* BaSnWO6 [P312, #149]: DFT (LDA) (remark: doubtful: it includes the strain energy of another functional's geometry) E_form -2.57 eV/atom
* Cs2Pb2O3 [R-3m, #166]: GAM E_form -1.10 eV/atom
* RhClBr2 [C2/m, #12]: r2SCAN+D3(BJ) E_form -0.82 eV/atom
* NbPt [Pmma, #51]: r2SCAN+SOC E_form -0.68 eV/atom
* Mg3NCl2I [Pm, #6]: DFT (LDA) (remark: doubtful: it includes the strain energy of another functional's geometry) E_form -1.43 eV/atom
* AuNi2Zn [I-4m2, #119]: DFT-PBEsol E_form -0.11 eV/atom
* AgAl7 [Pmmm, #47]: hybrid DFT (HSE06) E_form 0.01 eV/atom
* Ta2WMoC4 [Amm2, #38]: r2SCAN+SOC E_form -0.25 eV/atom
* KLi2Bi [Pmmn]: DFT-PBEsol E_form -0.50 eV/atom
* Mg2AuN [R-3m]: MS2 (remark: doubtful: it includes the strain energy of another functional's geometry) E_form -0.59 eV/atom
* Ti2TaGe2Si4 [C222, #21]: DFT (r2SCAN) E_form -0.43 eV/atom
* WPd2 [I4/mmm, #139]: optB86b-vdW (remark: doubtful: it includes the strain energy of another functional's geometry) E_form 0.07 eV/atom
* Sc3In2N5 [R-3m]: PET-OMAD-S (machine-learned potential) E_form -1.17 eV/atom
* Sn2Si [Imma, #74]: MACE-MPA-0 (machine-learned potential) E_form 0.09 eV/atom
* Mo2Ta2C3 [C2/m, #12]: DFT-PBEsol E_form -0.45 eV/atom
* Cd4BeSeTe4 [I-4m2, #119]: r2SCAN+rVV10+SOC E_form -0.50 eV/atom
* CsSiS3 [P-1]: r2SCAN+D3(BJ) (remark: doubtful: it includes the strain energy of another functional's geometry) E_form -1.07 eV/atom
* TaGa [Cmcm, #63]: RPA@r2SCAN E_form -0.26 eV/atom
* Zr4TeSe3 [I4mm, #107]: DFT-PBEsol E_form -1.20 eV/atom
* Ge7Sn9 [P3m1]: N12 E_form 0.06 eV/atom
* Al3NP2 [Imm2]: WC (remark: doubtful: it includes the strain energy of another functional's geometry) E_form -0.74 eV/atom
* BaPt3Cu2 [P6/mmm, #191]: PET-OMat-S (machine-learned potential) E_form -0.49 eV/atom
* RuCo5 [P-62m, #189]: DFT-PBEsol E_form 0.09 eV/atom
* Sc2RuCu2 [I4/mmm, #139]: hybrid DFT (HSE06) E_form -0.52 eV/atom